According to DFT (PBEsol), an O atom occupying a B lattice site (OB) in tetragonal lutetium nickel borocarbide (LuNi₂B₂C) (I4/mmm, no. 139) (1/10 substitution) has an a of 3.434 Å, a c-axis length of 10.57 Å, a ⟨dNN⟩ at the dopant site of 1.342 Å and a relative change in mean atomic volume of 1.075 %.
At the DFT (PBE) level, rhombohedral Pb4 S5 Sn1(112̄0) (R3̄m, no. 166) (8.4 Å thick film) shows a conduction band minimum below the vacuum level of 3.26 eV.
At the DFT (PBE) level, orthorhombic C2 Pt1 Si2 Sn1(010) (Imm2, no. 44) (4.8 Å thick film) shows a DOS near EF (about ±0.2 eV) of 0.314 states/eV per atom.
According to DFT (LDA), MgZnO2 (R3m) has an a of 3.195 Å and a c-axis length of 31.16 Å.
At the PET-OMat-S (machine-learned potential) level, HfNb3N4 (Imm2) shows a min. optical phonon freq. at Γ (imag. as negative) of 147.8 cm⁻¹.
According to DFT (PBEsol), a (100)-oriented surface of tetragonal mercury telluride (HgTe) (I4̄m2, no. 119) (14.7 Å thick film) has an E_surf of 0.19 J/m².
According to PBEsol+D3(BJ), a nanosheet of germanium disulfide (GeS₂) has an ionization potential (IP) of 5.34 eV.
According to WC, the (110) surface of zinc-blende BP (F-43m) (11.2 Å film) has a conduction band minimum below the vacuum level of 5.17 eV.
At the DFT (r2SCAN) level, HfO2 (P42/nmc) (remark: doubtful) shows a directional harmonic mean hole mass ⟨1/mh*⟩⁻¹ of 1.240 m0.
At the DFT (LDA) level, P substituting for O (next to 2 Ti) in Y3TiO6 (P-62m) (16.7% P) shows a DOS near EF (about ±0.4 eV) of 0.010 states/eV per atom, a net magnetic moment of the simulation cell (spin only) of 0.000 Bohr magnetons and a maximum local spin moment of 0.000 Bohr magnetons.
At the DFT (PBEsol) level, tetragonal Cu2 In1 Se4 Tl1 (I4̄, no. 82) shows a theoretical HOMO-LUMO gap of 0.000 eV.
According to PET-MAD-S 1.6 (machine-learned potential), orthorhombic ordered K₀.₅Rb₀.₅SrCl₃ (Cmmm, no. 65) has a formation enthalpy of -2.59 eV/atom.